First-principles data

DFT (r2SCAN) gives yttrium(II) oxide (space group R$\bar{3}$m, no. 166) a mean atomic volume of 18 Å^3/atom.
r2SCAN with the coupling to phonons gives Pd3Te4 (space group Fd-3m) an electronic heat capacity coefficient γ$_{el}$ (r2SCAN functional) of 14.37 mJ/(mol K²).
DFT (r2SCAN) gives KCd$_4$ScTe$_6$ (space group P$\bar{3}$m1, no. 164) a computed direct band gap of 1.50 eV.
DFT (r2SCAN) predicts that CaLaO2 (space group I41/amd) has a ΔR between polarizations at 633 nm of 11 points, a mean interband contribution to Im ε between 800 and 2500 nm of 3.8, a spectrally averaged (700–1350 nm) volume-normalised absorption of a small nanosphere in water of 12.4 μm² per μm³ and a spectrally averaged (400–700 nm) volume-normalised absorption of a small nanosphere in water of 47.4 μm² per μm³.
hybrid DFT (HSE06) predicts that silver(I) permanganate (space group I4$_1$/a, no. 88) has a computed band-gap energy of 1.4 eV.
DFT (r2SCAN) predicts that tungstic oxide (space group Pbcm, no. 57) has a r2SCAN-BTE phonon thermal conductivity at 300 K, maximised over all directions of 10.16 W/(m K).
DFT (PBEsol) predicts that Y$_2$ZnAs$_4$ (space group P$\bar{4}$m2, no. 115) has a heat of formation of -0.9 eV/atom.
DFT (r2SCAN) gives ordered NiHg$_{0.5}$Cd$_{0.5}$ (space group Fdd2, no. 43) a calculated density of 11.57 g/cm³, an energy above the lowest-energy combination of other phases of 82 meV per atom, a crystal binding energy relative to isolated atoms of 2.64 eV/atom and a density of states at the Fermi level of 0.49 per eV per atom.
Boltzmann equation in r2SCAN+rVV10 predicts that Cs5SnBi2P (space group Pnma) (temperature: 300) has an average lattice thermal conductivity at 300 K (r2SCAN+rVV10) of 0.26 W/(m K), a worst-direction phonon thermal conductivity k$_{ph}$ at 300 K (Boltzmann transport, r2SCAN) of 0.22 W/(m K), a κ$_{ph}$ anisotropy ratio (max/min, 300 K, r2SCAN-BTE) of 1.46, an average relative linewidth ⟨Γ/ω⟩ at 300 K from the r2SCAN phonon Boltzmann equation of 5.01 % and an off-diagonal share of the lattice thermal conductivity at 300 K from r2SCAN Boltzmann transport of 40.60 %.
DFT (r2SCAN) gives ScHf3N4 (space group Pm-3m) a r2SCAN logarithmically averaged phonon energy ħω_log of 29.1 meV, an intrinsic London penetration depth calculated with r²SCAN of 31 nm, a ξ$_0$ (clean limit, r2SCAN) of 179 nm, a Fermi-surface variation of the superconducting energy gap Δ calculated with r2SCAN of 57 % and a twice the first moment of the Eliashberg function α²F(ω) in r2SCAN of 1057 meV².
DFT (r2SCAN) predicts that LiGaGeO4 (space group P4122) has a net magnetic moment μ of 0.0 Bohr magnetons per atom.
r2SCAN+U gives Cu$_4$Pt$_3$O$_8$ (space group R$\bar{3}$m, no. 166) a mean atomic volume of 12 Å^3/atom.
optB86b-vdW predicts that K$_4$AuO (space group Cmcm, no. 63) has a heat of formation of -0.7 eV/atom.
DFT (r2SCAN) gives La$_4$HfTiNb$_2$O$_6$N$_6$ (space group P1, no. 1) a G-modulus of 88 GPa and an E of 225 GPa.
DFT (r2SCAN) predicts that MgHf$_4$TiCo$_5$Sb$_5$Te (space group P3m1, no. 156) has a calculated density of 9.37 g/cm³, an energy above the lowest-energy combination of other phases of 93 meV per atom and a crystal binding energy relative to isolated atoms of 4.78 eV/atom.
hybrid DFT (HSE06) predicts that Tl$_4$HgNb$_2$O$_8$ (space group C2/m, no. 12) has a net magnetic moment μ of 0.0 Bohr magnetons per atom.